Calculated properties

At the r²SCANh level, ReRbO3 in Cmmm, No. 65 shows a computed band gap of 0.00 eV. At the HSE level, In2SiB6O12 in R-3 shows a computed band gap of 4.56 eV. At the r²SCAN level, In3Ni in I4/mmm, No. 139 shows a computed band gap of 0.00 eV. At the r²SCAN level, Ni3La2 in Cmce, No. 64 shows a computed band gap of 0.00 eV. At the r²SCANh level, Cu4BaSe3 in Cmcm, No. 63 shows a computed band gap of 0.78 eV. At the DD-r²SCANH with spin-orbit coupling level, KZnH3 in C2/c shows a computed band gap of 7.06 eV. According to HSE, ZrAs2O5 in P-1, No. 2 has a computed band gap of 4.53 eV. According to HSE06+D3, MgSe in P63/mmc, No. 194 has a computed band gap of 3.00 eV. As measured, MgSe (zinc blende, F-43m) has a band gap of 4.05 eV (300 K). At the HSE level, Si3SbAs3 in C2/m, No. 12 shows a computed band gap of 1.31 eV. At the GGA-PBEsol level, NbTiAlO6 in I4, No. 79 shows a computed band gap of 2.92 eV. At the r²SCAN+rVV10 level, Bi3In3Hf12Cs in R-3m, No. 166 shows a computed band gap of 0.00 eV. According to HSE, Al5LiSb5I in Pmn21, No. 31 has a computed band gap of 1.80 eV.